{"compound": "layered hexagonal (held flat) AlN with Mg on 16.7% of the cation sites and Ti on 16.7% of the cation sites", "system": "clamped to the wurtzite phase's (0001) plane at +2% biaxial strain, one quasi-random Al32Mg8Ti8N48 cell", "method": "r²SCAN+rVV10", "remark": "not checked against measurements", "unit-cell dimension a [Å]": 3.249, "c-axis lattice parameter [Å]": 4.319}